Sr5Nb4O15 (P-3c1, no. 165), n-type carriers
functional: HSE06+SOC
highest power factor normalised by the relaxation time at 300 K: 21 ×10¹⁰ W/(m K² s)
highest power factor normalised by the relaxation time at 600 K: 40 ×10¹⁰ W/(m K² s)
highest power factor normalised by the relaxation time at 900 K: 52 ×10¹⁰ W/(m K² s)

YPtGe2 (Immm, no. 71), hole carriers
functional: r2SCAN+SOC
remark: The undoped crystal's own electrons and holes change the coefficient by 10 μV/K or more up to 10²¹ per cm³ at 300 K, up to 10²¹ at 600 K and up to 10²¹ at 900 K, and the second set's often at heavier doping and lower temperature too. Those values hang on the overlap, and on giving electrons and holes the same relaxation time. HSE06 gives these bands no gap
thermopower at 900 K for a doping level of 1e+20 cm⁻³: 8 μV/K